Task: estimate the HSE06+D3(BJ) result for triclinic Hg<sub>2</sub>CdS<sub>3</sub> (P1) (remark: doubtful: it includes the strain energy of another functional's geometry).
Answer: energy of mixing from HgS and CdS in the P3221 structure 12.15 meV/atom